DFT results

We ran RPBE on the Ni₃Pd₂Ag (001) surface (P-1) (remark: on the first side of (001), next to Ag and Pd) and found that its RPBE energy barrier for dissociative chemisorption of O₂(g) is 0.68 eV, its ΔE‡(O₂* dissociation, RPBE) is 1.12 eV and its RPBE transition-state energy for O₂ dissociation is 0.68 eV.
When the Pt₃CuAg₂ (0001) surface (P-3m1) is calculated with RPBE (remark: on the Pt side of (0001), next to Pt), the RPBE energy barrier for dissociative chemisorption of O₂(g) is 1.09 eV, the RPBE transition-state energy for O₂ dissociation is 1.09 eV and the dissociative chemisorption energy of O₂ with fragments on neighbouring sites at the RPBE level is -0.64 eV.
When the K₂MgAu₉ (10-10) surface (P-6m2) is calculated with RPBE (remark: on the KAu side of (10−10), with the saddle 1.24 eV below the gas), the RPBE energy barrier for dissociative chemisorption of O₂(g) is 0.00 eV.
We ran RPBE on the orthorhombic PtGe (011) surface (remark: on (011), nearest to Ge) and found that its RPBE energy barrier for dissociative chemisorption of O₂(g) is 0.02 eV.